Simulation summary

1. tetragonal In₂PAs (space group P4̄m2, tetragonal): GW (G₀W₀@PBE) computed direct band gap 0.601 eV